Simulation summary

## underdense amorphous InGaZnO4 of density 5.24 g/cm³, Ga atom (neighbours O at 1.92, 1.94 and 1.96 Å; nearest metal Zn at 3.09 Å; 1.81 Å from the defect) with the most spin in its sphere at an O vacancy holding one H (charge 0; as H on metal; the missing O was bonded to 2 Ga and 1 Zn; nearest metals Ga at 1.8 Å, Ga at 2.0 Å, Zn at 2.3 Å, In at 3.4 Å and In at 3.9 Å)
LAK on r2SCAN geometries results
remark: a learned potential made the glass; it may ionize in a larger cell; this form is never the stable one in HSE06
s-orbital spin population in the atom's PAW sphere: 0.213 electrons
l = 1 projected spin population in the atom's PAW augmentation sphere: 0.112 electrons
l = 2 spin population in the atom's PAW augmentation sphere: -0.005 electrons